Simulation summary

r2SCAN meta-GGA gives Pd_Mn in MnGa4 (R-3m) (1/6 substitution) a near-Fermi-level density of states (DOS, window half-width ≈ 0.4 eV) of 0.366 states/eV per atom, an electron spin polarization in an energy window around EF of 26.09 %, a total magnetization of the cell of 1.867 μ_B and a largest local spin magnetic moment μ_spin of 2.297 μ_B.